First-principles data

Compound & Symmetry & Case & Method & Remark & Result \\
\hline
Ge (Fd-3m) with V on 1.56% of the Ge sites (6.8×10²⁰ cm⁻³) & - & periodic array of neutral dopants, at the undoped r2SCAN lattice, no spin-orbit coupling, conduction band edge taken at L & r²SCAN & not checked against measurements & mean energy of the second-lowest minority-spin V d level in the conduction band relative to the VBM 2.94 eV; lower band edge of the second-lowest V d minority-spin level in the CB above the VB edge 2.74 eV; upper edge of the second-lowest minority-spin V d level in the conduction band relative to the VBM 3.12 eV; filling of the second-lowest minority-channel V d resonance in the conduction band 0.0 %; on-site V weight of the 2nd-lowest minority-spin V d state in the CB 40 % \\
aqueous-phase H$_{2}$O$_{2}$ oxidation of the SiH(SiH$_{3}$)$_{2}$-SiH$_{3}$ cluster model of Si at its Si-Si bond & - & 1 mol/L etchant, direct one-step oxidation, no extra explicit H2O & ωB97M-V/SMD//B3LYP-D4 & this method missed its lab check; the change with temperature is unreliable & Gibbs energy of activation at 80 °C taken as the largest increase from the reactants or any preceding minimum 167.4 kJ/mol; log10 of the pseudo-first-order Eyring rate constant per bond in s⁻¹ at 80 °C and 1 mol/L etchant -11.9 \\
amorphous InGaZnO$_{4}$ with a surface OH density of 6.9 nm⁻² & - & band of the bend of OH bonded to Hf and In (the lower in wavenumber of 2 such; one mode per cell) at the reacting site before the step O-HfCl3* + H2O → O-HfCl2(OH)* + HCl (earlier: HfCl4 binds at O-H and loses Cl as HCl), 1.2 nm² supercell & r2SCAN+rVV10 & not checked against measurements; one small patch, and a learned potential made the glass; other bonds also changed, which the equation doesn't show & out-of-plane IR intensity per cell 28 km/mol \\
aqueous reaction between the F⁻ anion and SiF$_{3}$-C(SiH$_{3}$)$_{3}$ (a cluster analogue of SiC or SiCO) that breaks the Si–C linkage & - & 3 additional explicit water molecules, 1 M etchant, associative mechanism & PBE0-D3(BJ)/SMD//B3LYP-D4 & this method missed its lab check & Gibbs energy ΔG of the post-reactive complex relative to the reactants at infinite separation (25 °C) -89.3 kJ/mol \\
AlN(0001) with a 3:4 ratio of adsorbed F to top-layer Al & - & Cl atom (in ClH2Si; bonded to Si, and to Al of the surface) of reacted SiH2Cl2 (split into ClH2Si (on Al and F) and Cl (on Al)), θ = 1.00 nm⁻² & HSE06 ΔSCF on r2SCAN+rVV10 geometries & its lab check passed, but had no case like this; the slab has an unscreened polarization field; the slab's own field lowers the top's lines by roughly 0.55 eV against the substrate's; other products may be lower & Cl 2p3/2 binding energy (referenced to the vacuum level of the adsorbate-free surface, calibrated to one measured line) 207.14 eV \\
a-InGaO (In:Ga = 1:5) & - & O atom (bonded to 2 In and 2 Ga at 1.91 to 2.36 Å), sample 4, generated by quenching, no defect introduced & HSE06 on r2SCAN geometries & such values missed their lab check; a learned potential made the glass; the sign means little, as η is near 1 & ¹⁷O NMR quadrupolar coupling parameter C_Q -1.65 MHz \\
Br-modified Mo(110) (3.6 Br nm⁻² added to the bare surface) & - & recoil ejection of MoBr from the surface, kick along the outward normal to the group MoBr as a whole with ligands that it shared with its neighbours, which has 10 Mo-Mo and 2 Br-Mo bonds to the surface and whose Mo lies 2.07 Å below the highest atom, 0.84 nm² cell at 0 K & r²SCAN & this method missed its lab check on differences between elements' cohesive energies & E$_{removal}$ (neutral MoBr to infinite separation, unrelaxed) 8.35 eV \\
a-HfO$_{2}$ (6.7 OH/nm²) & - & reaction O-AlMeCl* + H2O → O-AlCl(OH)* + CH4 (co-reactant's ligand exchange; following O-H* + AlMe2Cl → O-AlMeCl* + CH4; the grafted Al is bonded to one O and one OH of the surface), 1.19 nm² surface cell & transition-state theory on RPBE//r2SCAN+rVV10 & r2SCAN+rVV10 missed its lab check on barriers; one patch of a glass that a learned potential made; the barrier may be largely the molecule's release from another site & decadic logarithm of the rate of passage over the barrier (s⁻¹ per empty site) starting from gas at 1 Torr and 100 °C -11.4; decadic logarithm of the rate of passage over the barrier (s⁻¹ per empty site) starting from gas at 1 Torr and 200 °C -8.7; decadic logarithm of the rate of passage over the barrier (s⁻¹ per empty site) starting from gas at 1 Torr and 300 °C -6.9; decadic logarithm of the rate of passage over the barrier (s⁻¹ per empty site) starting from gas at 1 Torr and 400 °C -5.7 \\
(Be, Hf) co-doped layered hexagonal AlN with 12.5% Be and 12.5% Hf on the cation sites, layers held flat & - & unstressed, disorder represented by a single Al$_{36}$Be$_{6}$Hf$_{6}$N$_{48}$ quasirandom cell & DFT-LDA & not checked against measurements & cell parameter a 3.292 angstrom; lattice parameter c 4.217 angstrom \\
Si dangling bond with three C neighbors and an added S atom near the polar 4H-SiC/SiO$_{2}$ interface & - & 0.8 Å deep in 4H-SiC, interface 1, Si-face (0001) 4H-SiC/SiO$_{2}$ & HISS & one site in one model; the site was built around H, so may be tight; a lower structure may be missing; the passivant also bonds to other atoms; its rebonding leaves an atom further out short of a bond; not checked against measurements & E$_{bind}$ of S (isolated-atom reference, positive = stable against loss of the atom), same charge 0 with and without the atom 2.49 eV \\
amorphous GeSe$_{2}$ network & - & reaction Se-Se + H2S → Se-SH + H-Se of one molecule with one Se-Se bond, single Se–Se bond (2.34 Å) chosen for a low TS energy, attacked Se with 1 Se and 1 Ge neighbours, leaving Se with 1 Se and 1 Ge neighbours at an angle of 102° to the bond & r2SCAN+rVV10 & this method missed its lab check on reaction energies; a learned potential made the glass & ΔE$_{rxn}$ (vs. free molecule + empty glass, negative = favourable) 0.66 eV \\
Ru & P63/mmc & F-N complex (off-center substitutional F at the Ru site, interstitial N), supercell of 96 sites, d(F–N) = 2.42 Å, no host neighbors in common, CN(F–Ru) = 3, CN(N–Ru) = 5 & RPBE on rescaled r2SCAN geometries & not checked against measurements; may include binding to the vacancy beside F; the interaction reaches far, so further shells and periodic images may matter & binding energy (positive for attraction) 1.210 eV \\
K interstitial in a-Ta$_{50}$C$_{25}$N$_{25}$ & - & optimized from starting points in the largest free-volume pockets, avg. over sites & RPBE on r2SCAN geometries & the same calculation in r2SCAN missed its lab check; a learned potential made the glass; other atoms move most in some hops; single hops understate the barrier to diffusion & lowest barrier for a single hop 2.19 eV; E$_{sol}$(TS) of the lowest-barrier hop, ref. bulk K 5.87 eV \\
amorphous In-Ga-Zn oxide (In:Ga:Zn = 1:1:2) & - & In atom (bonded to 5 O; to 6 O without the defect; 3.72 Å from the defect) at interstitial H (charge -1; as H on metal; nearest metals Zn at 1.6 Å, In at 1.9 Å, Ga at 2.5 Å, Ga at 3.0 Å and Ga at 3.4 Å) & r²SCAN & not checked against measurements; a learned potential made the glass; usually not the lowest form at this charge; includes a lasting rearrangement of the glass; without the cell's charged background, about 0.2 eV higher per unit of positive charge; with the core hole its sign may differ & initial-state ΔBE(In 1s) vs. the In mean in the defect-free film 0.32 eV; In 1s binding energy shift in the initial-state approximation, relative to the same atom without the defect -0.16 eV \\
Pd5 adsorbed on single-layer 1T-SnS$_{2}$ & - & most stable configuration found, no reaction with the surface & r2SCAN+rVV10 & this method missed its lab check; rests on an intact structure that is metastable against reacting with the surface; this method wrongly makes the bulk metal magnetic; the flat form isn't level & excess energy per atom relative to the bulk metal 1.09 eV \\
amorphous SiOCN with 11% H (modelled as Si40O40N18C10H14) & - & reaction Si-C + HCl → Si-Cl + H-C of one molecule with one Si-C bond, at one 1.98 Å bond picked for a low product, with the attacked Si bonded to 2 O, 1 N and 1 C, and the leaving C to 2 H and 2 Si at angles of 97°, 109° and 140° to the bond & transition-state theory on r2SCAN+rVV10 & not checked against measurements; the glass is a bond-switching model; other bonds change too; no tunnelling or back reaction & log10 of the pre-exponential factor in s⁻¹ at 25 °C, including the zero-point contribution 12.9; log10(k/s⁻¹) at 400 °C, with the molecule already next to the bond -1.5; log10 per-bond rate (s⁻¹, equilibrated with 1 bar of gas, 400 °C) -4.0; log10 of the pre-exponential factor in s⁻¹ at 400 °C, including the zero-point contribution 12.2; log10(k/s⁻¹) at 900 °C, with the molecule already next to the bond 4.1; log10 per-bond rate (s⁻¹, equilibrated with 1 bar of gas, 900 °C) 0.2 \\
unsupported (001) nanosheet comprising 6 cationic layers of orthorhombic Pca21-ZrO$_{2}$ & - & polar axis c, with 1 × (O added as a peroxide) on each face per 27 Å² cell, faces named by its polarization as cut & LDA on r2SCAN+rVV10 geometries & not checked against measurements; the film left that phase as it relaxed, and what it became depends on the search; rough, as the bare film leaves this phase & surface peroxide formation energy E$_{f}$ per extra O atom (bare slab reference, O$_{2}$ reservoir, negative if favorable) -0.340 eV \\
reaction Ti(CH3)2Cp2(g) + NH3(g) → TiN(s) + 2 CpH(g) + CH3(g) + CH4(g) & - & - & rev-vdW-DF2 & this method missed its lab check, putting depositions too far uphill & reaction energy from total electronic energies 0.03 eV; reaction free energy at 200 °C with each gas at 1 bar -1.64 eV; reaction free energy at 300 °C with each gas at 1 bar -1.93 eV; reaction free energy at 400 °C with each gas at 1 bar -2.22 eV \\
hexagonal La2O3 & P-3m1 & Al on La's site next to Ge on La's site, charge 0, spin 1/2, about C1 symmetry, nucleus: La with 7 O at 2.34 to 2.76 Å, 3.8 Å from the atom with the most spin, mean of 2 alike & HSE & this charge is never the stable one; the isotropic part lacks core polarization & ¹³⁹La Fermi contact hyperfine coupling 27.7 MHz; anisotropic ¹³⁹La hyperfine coupling constant b (A∥ = a + 2b) 2.07 MHz \\
4H-silicon carbide & P6$_{3}$mc & B–Be defect pair (B$_{\mathrm{C}}$–Be$_{\mathrm{Si}}$), 4H polytype, charge 0, spin 1/2, on the hexagonal site of Si and the quasi-cubic site of C, about Cs symmetry, nucleus: Be with 3 C at 1.77 to 1.82 Å, part of the defect, 2.44 Å from the atom with the most spin & r2SCAN on HSE06 geometries & this charge is never the stable one; probably depends on the cell's size & A$_{iso}$(⁹Be) 1.68 MHz; ⁹Be dipolar HFC constant A$_{dip}$ (A∥ = A$_{iso}$ + 2A_dip) -0.53 MHz; e²qQ/h (⁹Be) 1.99 MHz; atomic spin population (Voronoi partitioning) 0.013 electrons \\
reaction 2 Cu(P(CH3)3)(acac)(g) → Cu(s) + Cu(acac)2(g) + 2 P(CH3)3(g) & - & acac: acetylacetonate & ωB97M(2) with measured sublimation enthalpies & the same calculation in ωB97M-V missed its lab check & heat of reaction at 298 K (ΔH) 1.18 eV \\
aqueous HF/H$_{3}$O⁺ cleavage of the Ge–Ge bond in GeH(OH)$_{2}$–GeH$_{3}$, a cluster model for germanium & - & 3 extra explicit H2O, [preassociated etchant] = 1 M, associative mechanism & ωB97M-V/SMD//B3LYP-D4 & this method missed its lab check; ωB97M-V's barriers for Ge and SiGe are far above those from measured etch rates & maximum Gibbs energy rise from the reactants or any on- or off-path minimum to a later transition state at 25 °C 158.7 kJ/mol; log10 of the per-bond transition state theory rate in s⁻¹ at 25 °C with 1 M preformed etchant complex -15.0 \\
gas-phase reaction Hf(MeCp)2(CH3)2 + SiH(NH2)3 → HfH(MeCp)(CH3)2 + Si(NH2)3(cyclo[C(CH3)CHCHCHCH]) & - & second reactant: a molecular model of a hydride on nitride; surface modeled: silicon nitride & PBE0-D3(BJ)//ωB97X-D3(BJ) & not checked against measurements; the saddle lies below the separated products; another of the model's groups binds in the highest saddle, which may lie too low & enthalpic barrier at 298 K from infinitely separated reactants along the singlet reaction path 147.5 kJ/mol \\
2H-MoS$_{2}$:Re (P63/mmc, [Re] = 7.7×10²⁰ cm⁻³, 4.17% of Mo sites) & - & non-SOC calculation, bulk layered phase, ordered array of charge-neutral dopants, undoped lattice constants from r2SCAN+rVV10 & r2SCAN on r2SCAN+rVV10 geometries & not checked against measurements & Fermi energy measured from the bottom of the conduction band for rigid filling of the undoped host bands with as many electrons 0.105 eV; Fermi-level DOS of the undoped crystal in the rigid-band approximation (RBA) at the same electron density n 1.4e+22 per eV per cm³ \\
Ge-H bond cleavage in GeH$_{2}$(SiH$_{3}$)-H, a SiGe cluster model, by aqueous acid hydrolysis with H$_{3}$O⁺ & - & direct reaction in 1 M etchant without forming an adduct, 3 extra explicit solvent waters & ωB97M-V/C-PCM//B3LYP-D4 & this method missed its lab check; the change with temperature is unreliable; ωB97M-V's barriers for Ge and SiGe are far above those from measured etch rates & log10 of the pseudo-first-order Eyring rate constant per bond in s⁻¹ at 80 °C and 1 mol/L etchant -10.5; log10 of the pseudo-first-order Eyring rate constant per bond in s⁻¹ at 160 °C and 1 mol/L etchant -7.7 \\
amorphous In-Ga oxide (In:Ga = 2:1) & - & In atom (neighbours O at 2.08, 2.13, 2.16 and 2.20 Å; H at 1.99 Å; nearest metal Ga at 3.04 Å; 1.99 Å from the defect) at an O vacancy holding one H (charge +1; as H on metal; the missing O was bonded to 4 In; nearest metals In at 2.1 Å, In at 2.1 Å, In at 2.4 Å, In at 2.5 Å and Ga at 3.4 Å) & HSE06 on r2SCAN geometries & such values missed their lab check, which had only other elements; a learned potential made the glass & ¹¹⁵In C_Q -271 MHz; quadrupole asymmetry parameter η 0.18 \\
tetragonal (P42/nmc) HfO2 with Ca on 3.12% of the cation sites and Ta on 6.25% of the cation sites & - & stress-free, one quasi-random Hf29Ta2CaO64 cell & r2SCAN+rVV10 & the tetragonal cell is distorted, and is tetragonal only on average & effective coordination number around Ta 5.7; mean bond distance of Ta to its bonded neighbours 1.981 angstrom; effective coordination number around Hf 6.8; mean bond distance of Hf to its bonded neighbours 2.138 angstrom; effective coordination number around Ca 7.9; mean bond distance of Ca to its bonded neighbours 2.359 angstrom \\
Mg interstitial in a-Ru$_{50}$Zr$_{50}$ & - & optimized from starting points in the largest free-volume pockets, avg. over sites & RPBE on r2SCAN geometries & not checked against measurements; a learned potential made the glass; some hops end in hardly any well & E$_{sol}$(TS) of the lowest-barrier hop, ref. bulk Mg 1.61 eV \\
decomposition of adsorbed CC(O)CC(O)O to adsorbed OC(O)CCO and adsorbed atomic carbon on the Ir(100) surface & - & - & optB88-vdW//rev-vdW-DF2 & not checked against measurements & reaction energy E$_{rxn}$, non-interacting separate adsorbates -0.22 eV \\
Be/W co-substituted anatase TiO$_{2}$ with 1 Be and 1 W on the Ti sublattice per 16 f.u. & - & lowest-energy config. found, stress σ = 0, s.g. P1, ideal anatase axes a ≤ b & GGA-PBEsol & the same calculation in PBEsol on the r2SCAN+rVV10 structure missed its lab check & ε$_{∞}$,aa 6.58; electronic dielectric constant ε$_{∞}$ along b 6.47; cc component of the high-frequency dielectric tensor ε$_{∞}$ 5.99 \\
alpha-alumina & - & Hf–Zr defect pair (Hf$_{\mathrm{Al}}$–Zr$_{\mathrm{Al}}$), most stable configuration of each charge state & r²SCAN & not checked against measurements & (+/0) CTL above the VBM 5.06 eV; linear pressure coefficient of ε(+1/0) − E$_{VBM}$ 5 meV/GPa; pressure coefficient of E$_{C}$ − ε(+1/0) 45 meV/GPa \\
tetragonal (P42/nmc) HfO$_{2}$ co-doped with 6.25 at.% Mg and 6.25 at.% Mo (cation basis) & - & unstressed, disorder represented by a single Hf$_{28}$Mg$_{2}$Mo$_{2}$O$_{64}$ quasirandom cell & r2SCAN+rVV10 & this method missed its lab check; the tetragonal cell is distorted, and is tetragonal only on average & mean static relative permittivity at constant strain 31.2; lowest principal low-frequency permittivity at constant strain, electronic plus ionic 20.7; median principal value of the static relative permittivity tensor, constant strain 29.9; highest principal component of the static clamped-strain permittivity 43.1 \\